Computed values

Formula & Theory & Specific interface energy γ_i [J m-2] \\
\hline
6H-SiC(000-1) contacted by Sc₃Si₅ & DFT (r2SCAN) & 1.32 \\
AlGaN₂(0001) contacted by Rh₃Te₂ & DFT (r2SCAN) & 1.64 \\
GaN(000-1) contacted by TiAl & DFT (r2SCAN) & -0.64 \\
Si(111) contacted by PdSi, with interfacial O & DFT (r2SCAN) & -0.48 \\
AlGaN₂(0001) contacted by HfNi₂Ga & DFT (r2SCAN) & 0.78 \\
α-Ga₂O₃(11-20) contacted by V & DFT (r2SCAN) & -4.31 \\
TiSe on AlN(000-1) & DFT (r2SCAN) & 1.63 \\
PdGe on Ge(001) & DFT (r2SCAN) & 0.93 \\
ErSb on BeTe(001) & DFT (r2SCAN) & 0.26 \\
AlGaAs₂(110) contacted by Ru₂Si & DFT (r2SCAN) & 0.53 \\
ZnSe(001) contacted by Rh₂Ge & DFT (r2SCAN) & 1.17 \\
AlGaAs₂(001) contacted by TiSi & DFT (r2SCAN) & 0.81 \\